DFT results

Task: estimate the r2SCAN+rVV10 result for I2OTa (space group C2/m) (temperature: 300).
Answer: lattice thermal conductivity along the most conductive direction at 300 K (dispersion-corrected r2SCAN) 24.0 W/mK, lowest directional κ_L at 300 K (r2SCAN, phonon BTE) 0.87 W/mK, κ_L,max/κ_L,min (r2SCAN+vdW, 300 K) 27.4, directionally averaged lattice thermal conductivity κ_l at 300 K for a monoisotopic composition (Peierls–Boltzmann equation, r2SCAN) 12.41 W/mK, mean relative phonon linewidth at 300 K (dispersion-corrected r2SCAN) 1.0 % and off-diagonal share of the lattice thermal conductivity at 300 K from r2SCAN Boltzmann transport 1 %

Task: estimate the r2SCAN+rVV10 result for SmOI (samarium(III) oxyiodide) (space group P4/nmm) (temperature: 300).
Answer: lattice thermal conductivity along the most conductive direction at 300 K (dispersion-corrected r2SCAN) 9.8 W/mK, directionally averaged lattice thermal conductivity κ_l at 300 K for a monoisotopic composition (Peierls–Boltzmann equation, r2SCAN) 6.92 W/mK, fractional four-phonon contribution to the inverse lifetime of heat-carrying phonons at 300 K from Boltzmann transport theory at the r2SCAN level 11 % and cutoff MFP giving half of the total lattice thermal conductivity at 300 K by the BTE with the r2SCAN meta-GGA 25.0 nm

Task: estimate the r2SCAN+rVV10 result for TmOCl (space group R-3m) (temperature: 300).
Answer: lattice thermal conductivity along the most conductive direction at 300 K (dispersion-corrected r2SCAN) 19.9 W/mK, directionally averaged lattice thermal conductivity κ_l at 300 K for a monoisotopic composition (Peierls–Boltzmann equation, r2SCAN) 13.85 W/mK, fractional four-phonon contribution to the inverse lifetime of heat-carrying phonons at 300 K from Boltzmann transport theory at the r2SCAN level 4 %, cutoff MFP giving half of the total lattice thermal conductivity at 300 K by the BTE with the r2SCAN meta-GGA 44.5 nm, lattice thermal conductivity along the a axis at 300 K from the Boltzmann transport equation with r2SCAN 19.87 W/mK and r2SCAN lattice thermal conductivity κ_L in the b direction at 300 K from the phonon Boltzmann equation 19.87 W/mK

Task: estimate the r2SCAN+rVV10 result for IO2Ta (space group Cmcm) (temperature: 300).
Answer: lattice thermal conductivity along the most conductive direction at 300 K (dispersion-corrected r2SCAN) 20.4 W/mK, lowest directional κ_L at 300 K (r2SCAN, phonon BTE) 1.32 W/mK, κ_L,max/κ_L,min (r2SCAN+vdW, 300 K) 15.4, directionally averaged lattice thermal conductivity κ_l at 300 K for a monoisotopic composition (Peierls–Boltzmann equation, r2SCAN) 12.60 W/mK, mean relative phonon linewidth at 300 K (dispersion-corrected r2SCAN) 1.6 % and off-diagonal share of the lattice thermal conductivity at 300 K from r2SCAN Boltzmann transport 1 %

Task: estimate the r2SCAN+rVV10 result for Tb4O3Cl6 (space group P-31m) (temperature: 300).
Answer: lattice thermal conductivity along the most conductive direction at 300 K (dispersion-corrected r2SCAN) 5.2 W/mK, directionally averaged lattice thermal conductivity κ_l at 300 K for a monoisotopic composition (Peierls–Boltzmann equation, r2SCAN) 3.66 W/mK, fractional four-phonon contribution to the inverse lifetime of heat-carrying phonons at 300 K from Boltzmann transport theory at the r2SCAN level 17 % and cutoff MFP giving half of the total lattice thermal conductivity at 300 K by the BTE with the r2SCAN meta-GGA 21.6 nm

Task: estimate the r2SCAN+rVV10 result for BrIZr (space group P21/m) (temperature: 300).
Answer: lattice thermal conductivity along the most conductive direction at 300 K (dispersion-corrected r2SCAN) 9.0 W/mK, lowest directional κ_L at 300 K (r2SCAN, phonon BTE) 0.59 W/mK, κ_L,max/κ_L,min (r2SCAN+vdW, 300 K) 15.2, directionally averaged lattice thermal conductivity κ_l at 300 K for a monoisotopic composition (Peierls–Boltzmann equation, r2SCAN) 5.03 W/mK, mean relative phonon linewidth at 300 K (dispersion-corrected r2SCAN) 1.1 % and off-diagonal share of the lattice thermal conductivity at 300 K from r2SCAN Boltzmann transport 1 %

Q: What does r2SCAN+rVV10 give for HfPdPtS6 (space group P3m1) (temperature: 300)?
A: The lattice thermal conductivity along the most conductive direction at 300 K (dispersion-corrected r2SCAN) is 64.4 W/mK, the directionally averaged lattice thermal conductivity κ_l at 300 K for a monoisotopic composition (Peierls–Boltzmann equation, r2SCAN) is 46.02 W/mK, the fractional four-phonon contribution to the inverse lifetime of heat-carrying phonons at 300 K from Boltzmann transport theory at the r2SCAN level is 6 % and the cutoff MFP giving half of the total lattice thermal conductivity at 300 K by the BTE with the r2SCAN meta-GGA is 135.2 nm.

Task: estimate the r2SCAN+rVV10 result for NdOBr (neodymium oxide bromide) (space group R-3m) (temperature: 300).
Answer: lattice thermal conductivity along the most conductive direction at 300 K (dispersion-corrected r2SCAN) 15.1 W/mK, directionally averaged lattice thermal conductivity κ_l at 300 K for a monoisotopic composition (Peierls–Boltzmann equation, r2SCAN) 10.74 W/mK, fractional four-phonon contribution to the inverse lifetime of heat-carrying phonons at 300 K from Boltzmann transport theory at the r2SCAN level 7 % and cutoff MFP giving half of the total lattice thermal conductivity at 300 K by the BTE with the r2SCAN meta-GGA 59.7 nm

Q: What does r2SCAN+rVV10 give for ErIS (space group R-3m) (temperature: 300)?
A: The lattice thermal conductivity along the most conductive direction at 300 K (dispersion-corrected r2SCAN) is 2.6 W/mK, the directionally averaged lattice thermal conductivity κ_l at 300 K for a monoisotopic composition (Peierls–Boltzmann equation, r2SCAN) is 1.95 W/mK, the fractional four-phonon contribution to the inverse lifetime of heat-carrying phonons at 300 K from Boltzmann transport theory at the r2SCAN level is 8 % and the cutoff MFP giving half of the total lattice thermal conductivity at 300 K by the BTE with the r2SCAN meta-GGA is 17.0 nm.

Task: estimate the r2SCAN+rVV10 result for Br2LuNdO2 (space group P4mm) (temperature: 300).
Answer: lattice thermal conductivity along the most conductive direction at 300 K (dispersion-corrected r2SCAN) 4.8 W/mK, directionally averaged lattice thermal conductivity κ_l at 300 K for a monoisotopic composition (Peierls–Boltzmann equation, r2SCAN) 3.44 W/mK, fractional four-phonon contribution to the inverse lifetime of heat-carrying phonons at 300 K from Boltzmann transport theory at the r2SCAN level 15 % and cutoff MFP giving half of the total lattice thermal conductivity at 300 K by the BTE with the r2SCAN meta-GGA 5.5 nm

Q: What does r2SCAN+D4 give for 1T-hafnium(IV) selenide (space group P-3m1)?
A: The lattice thermal conductivity along the most conductive direction at 300 K (dispersion-corrected r2SCAN) is 11.5 W/mK and the fractional four-phonon contribution to the inverse lifetime of heat-carrying phonons at 300 K from Boltzmann transport theory at the r2SCAN level is 6 %.